Calculated properties

[r2SCAN+U] CaF4V (C2/c, #15): electron effective mass m* = 0.71 m₀